Q: What does r²SCAN+rVV10 give for the (102) face of Sr$_3$CuGe$_2$ [Pnma, no. 62]?
A: The surface energy γ is 0.75 J/m^2.

Q: What does r2SCAN give for GaAl7N8 [Cm]?
A: The shear modulus G is 130 GPa and the Young's modulus of elasticity is 323 GPa.

Task: estimate the r²SCAN+D4 result for Sb$_4$S$_3$ [R-3m, no. 166].
Answer: heat of formation -0.15 eV atom⁻¹

Task: estimate the r2SCAN result for a dilute Zn solute in TiCr2 [Fd-3m].
Answer: ΔH$_{sol}$(Zn) 0.70 eV, Zn dissolution enthalpy under solute-saturated conditions 1.24 eV and Zn impurity relaxation volume Ω$_{rel}$ 2.5 Å3